formula & symmetry & system & functional & result \\
\hline
PbThRb2SeS3 & Pm, monoclinic & on the lattice of K2ThPbSeS3 & r²SCANh+SOC & calculated minimum direct band gap 2.813 eV \\
In2BaO4 & I41/amd, tetragonal & on the lattice of BaAu2O4 & GGA-PBEsol & frequency of the lowest Γ-point optical mode (negative values denote imaginary frequencies) 83.34 cm^-1; average ε∞ 4.432; n∞ (orientational average) 2.105; birefringence Δn (ne − no) 0.048 \\